Calculated properties

tetragonal ThMn2Ge2 (I4/mmm) by DFT-r2SCAN -> plasma frequency ω_p 2.36 eV, Fermi-surface rms average of v_F 3.99 ×10⁵ m/s, ρλ 36.3 ×10⁻¹⁶ Ω m², lowest plasma frequency ω_p 1.96 eV, ħω_p (max) 3.01 eV, best-axis ρλ 23.8 ×10⁻¹⁶ Ω m²
tetragonal BaAu2SnBi (I-4m2) by r²SCAN+rVV10 -> plasma frequency ω_p 4.04 eV, Fermi-surface rms average of v_F 6.71 ×10⁵ m/s, ρλ 21.6 ×10⁻¹⁶ Ω m², lowest plasma frequency ω_p 3.25 eV, ħω_p (max) 4.38 eV, best-axis ρλ 18.4 ×10⁻¹⁶ Ω m²